Simulation summary

* monoclinic HfO2 (P21/c), F on O's site next to interstitial H, on the O site with 3 Hf neighbours at a mean 2.08 Å, net spin 0 μB at charge +2 and 1 μB at charge +1: hybrid DFT (HSE06) (remark: one charge is never the lowest (negative U); the pair isn't bound at some charges; from an extrapolated curve; such barriers missed their lab check, and real ones can be far lower) classical e⁻ capture barrier (CCD curve crossing, q_initial = +2) 0.07 eV, electron capture barrier from Marcus theory (initial charge state +2) 0.08 eV
* β-Si3N4 (P63/m), Pt on Si's site, net spin 1 μB at charge -1 and 0 μB at charge -2: DFT (r2SCAN) (remark: the spin is unsure; such barriers missed their lab check, and real ones can be far lower) classical e⁻ capture barrier (CCD curve crossing, q_initial = -1) 1.32 eV, electron capture barrier from Marcus theory (initial charge state -1) 0.57 eV, Eb (Marcus), hole capture, q = -2 0.91 eV
* α-gallium mononitride, N-on-Ga antisite defect, net magnetization 1 μB (q = -1), 2 μB (q = -2): hybrid DFT (HSE06) (remark: the spin is unsure; such barriers missed their lab check, and real ones can be far lower) classical e⁻ capture barrier (CCD curve crossing, q_initial = -1) 0.04 eV, electron capture barrier from Marcus theory (initial charge state -1) 0.03 eV, Eb (Marcus), hole capture, q = -2 0.92 eV